[HSE06@PBE] Sb2SeTe2, isolated sheet, +1% uniaxial strain along a shortest lattice vector, other dimensions held: calculated band gap = 1.12 eV
[rev-vdW-DF2] ZrAlInC (No. 187): calculated band gap = 0.00 eV
[HSE06+D3(BJ)] wurtzite GaN (P63mc), +1% biaxial strain in the (0001) plane: calculated band gap = 2.86 eV [expt.: unstrained GaN (2H, P63mc): band gap 3.39 eV (300 K)]
[r2SCAN meta-GGA] Cd3PAs (No. 67): calculated band gap = 0.00 eV
[mBJ] grattarolaite (Fe3PO7), -1.2% biaxial strain in the (0001) plane (remark: not the ground state): calculated band gap = 2.11 eV
[AM05] Ag2Cu2PF (No. 99), at 20 GPa: calculated band gap = 0.00 eV
[BLYP] CdMn2SnO6 (No. 146): calculated band gap = 0.00 eV
[revPBE] HfSe2, sheet, +1% biaxial strain in its plane: calculated band gap = 0.90 eV
[DFT (PBE)] HgZnS2 (No. 156), -1% uniaxial strain along [11-20] (remark: doubtful: the gap is so narrow that the bands may be crossed or inverted): calculated band gap = 0.09 eV
[DFT (PBEsol)] Ti3Ir3GeSi2 (No. 174), +2% biaxial strain in the (0001) plane: calculated band gap = 0.00 eV
[HSE06 hybrid DFT] Hg2AsI (No. 156): calculated band gap = 0.00 eV
[DFT (PBE)] NbVN2 (Cm): calculated band gap = 0.00 eV
[HSE06@PBE] Ga2AlP3 (No. 119), +2% biaxial strain in the (110) plane: calculated band gap = 2.01 eV
[rVV10] MgSiSe3 (No. 8), at 1.5 GPa: calculated band gap = 0.77 eV
[LDA+U] EuMg2Sb2 (No. 164), at 6 GPa (remark: doubtful: so small a gap may close between the k-points): calculated band gap = 0.02 eV
[r2SCAN+D4] Al2Ga2P3As (No. 6), -1.6% uniaxial strain along [100]: calculated band gap = 1.46 eV
[HSE06 hybrid DFT] NaCuO (No. 123): calculated band gap = 2.11 eV
[LAK] Ga4NSb3 (Amm2), on the lattice of In4NSb3: calculated band gap = 0.00 eV
[r2SCAN meta-GGA] Sr3PCl3 (No. 221), on the lattice of Ca3PCl3: calculated band gap = 1.36 eV
[DFT-LDA] Ag2Se (No. 224), at 1.5 GPa: calculated band gap = 1.57 eV [expt.: Ag2Se (phase not stated) at ambient pressure: band gap 0.15 eV (298 K, direct)]
[PBE+D3(BJ)] SrPbSn2O6 (No. 121): calculated band gap = 1.37 eV
[HSE06@PBE] CdZnS2 (P3m1), P3m1 order with 50% unlike pairs: calculated band gap = 2.44 eV
[AM05] TiWN (No. 8), -0.75% biaxial strain in the (001) plane: calculated band gap = 0.00 eV
[DFT (PBE)] MoCoAl10 (No. 148), -0.5% uniaxial strain along [1-100]: calculated band gap = 0.00 eV
[GW (G0W0@PBE)] BaK2S2 (No. 164): calculated band gap = 4.21 eV
[HSE06@PBE] InAlSe3 (No. 8): calculated band gap = 1.32 eV
[DFT (PBE)] TaC (P63mc), on the lattice of TaN: calculated band gap = 0.00 eV
[r2SCAN meta-GGA] ZrIrSi2 (No. 31): calculated band gap = 0.00 eV
[HSE06@PBE] Mg4SnSiO8 (No. 156): calculated band gap = 4.79 eV
[HSE06@PBE] InAlN2 (No. 156), -1% uniaxial strain along [0001]: calculated band gap = 2.00 eV [expt.: Al0.5In0.5N (alloy, wurtzite, P63mc): optical gap 2.56 eV (film, sputtered on sapphire, degenerate n-type 10^20-10^21 cm-3, Burstein-Moss shifted)]
[PBE+D3(BJ)] In2AlGaO6 (No. 8), -4.5% biaxial strain in the (100) plane, other dimensions held: calculated band gap = 2.70 eV
[DFT (PBEsol)] Mg2PbBr6, isolated sheet: calculated band gap = 3.30 eV